non-crystalline HfO2 with 6.7 surface OH groups per square nanometer, reaction O-H* + HfCp2Cl2 → O-Hf(C5H5)Cl2* + CpH (HfCp2Cl2 = dichlorobis(cyclopentadienyl)hafnium) at a full inhibitor layer of (dimethylamino)trimethylsilane (bound by SiMe3(NMe2) + H* → SiC3H9* + C2H7N; 2.5 per nm²), 1.19 nm² periodic slab, gas held at 10 Pa
functional: transition-state theory on r2SCAN+rVV10
remark: not checked against measurements; from a constrained structure, not a true saddle; one patch of a glass that a learned potential made; with estimated vibrations
log10 of the prefactor of the reaction from the adsorbed state in s⁻¹ (250 °C): 11.6
log10 of the rate constant of the reaction from the adsorbed state in s⁻¹ (250 °C): -15.5

bare (0001) face of ruthenium, reaction HexSH → C6H13S* + H* (by S-H scission; HexSH = hexanethiol), 1.01 nm² periodic slab, gas held at 10 Pa
functional: transition-state theory on r2SCAN+rVV10
remark: this method missed its lab check on sticking probabilities; a lower path may exist; with estimated vibrations
log10 of the net rate per site in s⁻¹, ignoring competing reactions (150 °C): 4.4
log10 of the net rate per site in s⁻¹, ignoring competing reactions (250 °C): 4.3
log10 of the net rate per site in s⁻¹, ignoring competing reactions (350 °C): 4.3
log10 of the net rate per site in s⁻¹, ignoring competing reactions (450 °C): 4.3